Computed values

Formula; Space group; Case; Functional; Remark; Result
ScGe; Cmcm; (010) surface; RPBE; -; N adsorption energy (RPBE) -0.27 eV
Ge₄Ti₅; #62; -; RPBE; −2.37 eV on another face; N adsorption energy (RPBE) -1.40 eV
GeNi₄Y(10-10) slab; #180; -; RPBE; -; N adsorption energy (RPBE) -0.93 eV
C₄Cr₅(001) slab; #87; slab: large; RPBE; -; "N adsorption energy (RPBE) -0.16 eV; O adsorption energy (RPBE) 0.15 eV; RPBE adsorption energy of N relative to that of O -0.31 eV"
MnPV(001) slab; #129; -; RPBE; -; N adsorption energy (RPBE) 0.39 eV
MnNb17O18; Pmmm; (001) surface; RPBE; -; N adsorption energy (RPBE) -1.30 eV
Co₂ScSi₂Zr(10-1) slab; #11; -; RPBE; -; N adsorption energy (RPBE) -1.30 eV
Fe6RuPd; P4mm; (001) surface, slab: large; RPBE; -; "N adsorption energy (RPBE) -0.68 eV; O adsorption energy (RPBE) 0.01 eV; RPBE adsorption energy of N relative to that of O -0.69 eV"
Co₅Eu(101) slab; #62; -; RPBE; -; N adsorption energy (RPBE) -0.68 eV
Al₂Au₂Pr(112) slab; #129; -; RPBE; -; N adsorption energy (RPBE) -1.18 eV
IrTc₃Y₂(0001) slab; #194; -; RPBE; -; "N adsorption energy (RPBE) -1.09 eV; O adsorption energy (RPBE) -1.07 eV; RPBE adsorption energy of N relative to that of O -0.02 eV"
K₅OTl₃; #71; -; RPBE; +1.76 eV on another face; N adsorption energy (RPBE) 2.26 eV
delta-NW(0001) slab; -; -; RPBE; -; N adsorption energy (RPBE) -1.44 eV
B₂Os₂Th(111) slab; #70; -; RPBE; -; N adsorption energy (RPBE) -1.01 eV
CrNb₁₄O₁₅(001) slab; #47; -; RPBE; -; N adsorption energy (RPBE) -1.32 eV
C₄UZr₃(100) slab; #214; -; RPBE; -; N adsorption energy (RPBE) -0.71 eV